{"compound": "diamond cubic Si", "space_group": "No. 227", "system": "complex formed by Al at a substitutional site and Te at a substitutional site, total spin moment of 0 μB in the +1 charge state and 1 μB in the 0 charge state", "method": "DD-r²SCAN", "remark": "depends on the cell's size; such values missed their lab check", "vertical emission energy if radiative (electron capture at charge +1) [eV]": 0.11, "vertical photoionization energy (electron release from charge 0) [eV]": 0.17, "vertical emission energy if radiative (hole capture at charge 0) [eV]": 0.97, "vertical photoionization energy (hole release from charge +1) [eV]": 1.04}
{"compound": "m-O2Zr", "system": "N atom occupying an O lattice site, O sublattice position coordinated by 3 Zr atoms, mean separation 2.09 Å, total spin magnetization 1 μB (charge state 0), 0 μB (charge state -1), metastable state of the -1 defect", "method": "HSE06", "remark": "one charge is never the lowest (negative U); the host also self-traps holes; such energies were too low in their lab check", "vertical emission energy if radiative (hole capture at charge -1) [eV]": 0.90, "vertical photoionization energy (hole release from charge 0) [eV]": 3.21}
{"compound": "monoclinic HfO2", "space_group": "P21/c", "system": "N on O's site next to a vacancy of O, on the O site with 4 Hf neighbours at a mean 2.20 Å and the O site with 3 Hf neighbours at a mean 2.08 Å, net spin 0 μB at charge +1 and 1 μB at charge 0", "method": "DD-r²SCAN", "remark": "the host also self-traps holes; such values missed their lab check", "vertical emission energy if radiative (hole capture at charge 0) [eV]": 3.24, "vertical photoionization energy (hole release from charge +1) [eV]": 5.67}
{"compound": "4H-CSi", "system": "complex formed by a Ga atom occupying a Si lattice site and a Si vacancy, both defect sites at hexagonal (h) Si positions, net magnetization 2 μB in charge state -1 and 3 μB in charge state -2", "method": "DD-r²SCAN", "remark": "the same atoms are lower as another defect; the spin is unsure; may be a broken-symmetry spin state; the pair isn't bound at some charges; such values missed their lab check", "vertical emission energy if radiative (electron capture at charge -1) [eV]": 1.33, "vertical photoionization energy (electron release from charge -2) [eV]": 1.81, "vertical emission energy if radiative (hole capture at charge -2) [eV]": 1.69, "vertical photoionization energy (hole release from charge -1) [eV]": 2.17}